We ran HSE06 + Boltzmann transport with a constant relaxation time on Na2AuSn3 in P6_3/mmc (r2SCAN-relaxed structure) (remark: the same calculation in r2SCAN missed its lab check on Hall coefficients for a constant mean free path; the mean Hall coefficient's sign depends on the scattering that is assumed) and found that its ordinary low-field Hall coefficient R_H for B ∥ a at 295 K (negative for electrons) is 10.6 ×10⁻¹⁰ m³/C, its low-field ordinary R_H (295 K, H ∥ c) is 15.6 ×10⁻¹⁰ m³/C and its ordinary ⟨R_H⟩ (295 K, B → 0, orientation average) is 12.3 ×10⁻¹⁰ m³/C.

When BaHg2Tl2 in P4_2/mnm (r2SCAN-relaxed structure) is calculated with r2SCAN + Boltzmann transport with a constant relaxation time (remark: this method missed its lab check on Hall coefficients for a constant mean free path; the mean Hall coefficient's sign depends on the scattering that is assumed), the ordinary low-field Hall coefficient R_H for B ∥ a at 295 K (negative for electrons) is -1.34 ×10⁻¹⁰ m³/C, the low-field ordinary R_H (295 K, H ∥ c) is 0.656 ×10⁻¹⁰ m³/C and the ordinary ⟨R_H⟩ (295 K, B → 0, orientation average) is -0.678 ×10⁻¹⁰ m³/C.

When ZrAuGa in P-6m2 (r2SCAN-relaxed structure) is calculated with PBEsol + Boltzmann transport with a constant mean free path (remark: the same calculation in r2SCAN missed its lab check; the mean Hall coefficient's sign depends on the scattering that is assumed), the ordinary low-field Hall coefficient R_H for B ∥ a at 295 K (negative for electrons) is -14.6 ×10⁻¹⁰ m³/C, the low-field ordinary R_H (295 K, H ∥ c) is 18.6 ×10⁻¹⁰ m³/C and the ordinary ⟨R_H⟩ (295 K, B → 0, orientation average) is -3.51 ×10⁻¹⁰ m³/C.

We ran HSE06 + Boltzmann transport with a constant mean free path on L12 LaSn3 in Pm-3m (r2SCAN structure) (remark: the same calculation in r2SCAN missed its lab check) and found that its ordinary R_H (295 K, B → 0) is -0.756 ×10⁻¹⁰ m³/C.

We ran LAK + Boltzmann transport with a constant mean free path on ScAg4 in I4/m (r2SCAN structure) (remark: the same calculation in r2SCAN missed its lab check; a component's sign depends on the scattering that is assumed) and found that its ordinary low-field Hall coefficient R_H for B ∥ a at 295 K (negative for electrons) is 3.40 ×10⁻¹⁰ m³/C, its low-field ordinary R_H (295 K, H ∥ c) is 1.72 ×10⁻¹⁰ m³/C and its ordinary ⟨R_H⟩ (295 K, B → 0, orientation average) is 2.84 ×10⁻¹⁰ m³/C.

We ran r2SCAN + Boltzmann transport with a constant mean free path on Al8Mo3 in C2/m (r²SCAN meta-GGA geometry, axes labelled c, a, b from longest to shortest) (remark: this method missed its lab check; its Fermi surface is small, so slight doping could change this greatly; it has a gap, or nearly one, in some functional, so may be no metal; a component's sign depends on the scattering that is assumed; the bands' parts of the mean Hall coefficient nearly cancel, so unequal scattering could change even its sign) and found that its ordinary ⟨R_H⟩ (295 K, B → 0, orientation average) is -130 ×10⁻¹⁰ m³/C.

We ran PBEsol + Boltzmann transport with a constant relaxation time on YRh2Si in P63/mmc (r2SCAN structure) (remark: the same calculation in r2SCAN missed its lab check on Hall coefficients for a constant mean free path; a component's sign depends on the scattering that is assumed; so anisotropic that a polycrystal's value can lie far from the mean) and found that its ordinary low-field Hall coefficient R_H for B ∥ a at 295 K (negative for electrons) is 3.67 ×10⁻¹⁰ m³/C, its low-field ordinary R_H (295 K, H ∥ c) is 9.43 ×10⁻¹⁰ m³/C and its ordinary ⟨R_H⟩ (295 K, B → 0, orientation average) is 5.59 ×10⁻¹⁰ m³/C.

We ran r2SCAN+SOC + Boltzmann transport with a constant relaxation time on SrPdIn2 in Cmcm (r²SCAN meta-GGA geometry, axes labelled b, c, a from longest to shortest) (remark: the same calculation in r2SCAN missed its lab check on Hall coefficients for a constant mean free path) and found that its ordinary low-field Hall coefficient R_H for B ∥ a at 295 K (negative for electrons) is -0.108 ×10⁻¹⁰ m³/C, its low-field Hall coefficient R_0 for H ∥ b at T = 295 K is 5.96 ×10⁻¹⁰ m³/C, its low-field ordinary R_H (295 K, H ∥ c) is 2.35 ×10⁻¹⁰ m³/C and its ordinary ⟨R_H⟩ (295 K, B → 0, orientation average) is 2.73 ×10⁻¹⁰ m³/C.

We ran PBEsol + Boltzmann transport with electron-phonon scattering on LaIn3 in Pm-3m (remark: the same calculation in r2SCAN missed its lab check on Hall coefficients for a constant mean free path) and found that its ordinary R_H (295 K, B → 0) is -2.58 ×10⁻¹⁰ m³/C and its phonon-limited μ_H(295 K) is 16 cm²/(V s).

We ran r2SCAN + Boltzmann transport with a constant relaxation time on ScPtIn in P-62m (r2SCAN-relaxed structure) (remark: this method missed its lab check on Hall coefficients for a constant mean free path; so anisotropic that a polycrystal's value can lie far from the mean) and found that its ordinary low-field Hall coefficient R_H for B ∥ a at 295 K (negative for electrons) is 1.54 ×10⁻¹⁰ m³/C, its low-field ordinary R_H (295 K, H ∥ c) is 15.7 ×10⁻¹⁰ m³/C and its ordinary ⟨R_H⟩ (295 K, B → 0, orientation average) is 6.25 ×10⁻¹⁰ m³/C.

We ran HSE06 + Boltzmann transport with a constant relaxation time on Bi3Se4 in R-3m (r2SCAN-relaxed structure) (remark: the same calculation in r2SCAN missed its lab check on Hall coefficients for a constant mean free path; without dispersion, so weakly bound layers or chains may lie too far apart; so anisotropic that a polycrystal's value can lie far from the mean) and found that its ordinary low-field Hall coefficient R_H for B ∥ a at 295 K (negative for electrons) is -18.6 ×10⁻¹⁰ m³/C, its low-field ordinary R_H (295 K, H ∥ c) is 9.95 ×10⁻¹⁰ m³/C and its ordinary ⟨R_H⟩ (295 K, B → 0, orientation average) is -9.08 ×10⁻¹⁰ m³/C.

When BaAg2 in P6/mmm (r2SCAN structure) is calculated with r2SCAN+SOC + Boltzmann transport with a constant relaxation time (remark: the same calculation in r2SCAN missed its lab check on Hall coefficients for a constant mean free path), the ordinary low-field Hall coefficient R_H for B ∥ a at 295 K (negative for electrons) is -4.36 ×10⁻¹⁰ m³/C, the low-field ordinary R_H (295 K, H ∥ c) is -4.82 ×10⁻¹⁰ m³/C and the ordinary ⟨R_H⟩ (295 K, B → 0, orientation average) is -4.51 ×10⁻¹⁰ m³/C.